{"compound": "wurtzite GaN", "space_group": "P63mc", "system": "Mn on Ga's site next to interstitial H, charge +1, spin 2, about Cs symmetry", "method": "r²SCAN on HSE06 geometries", "total spin population on the Ga atoms [electrons]": 0.10, "total spin population on the H atoms [electrons]": 0.09, "total spin population on the Mn atoms [electrons]": 3.59, "total spin population on the N atoms [electrons]": 0.23}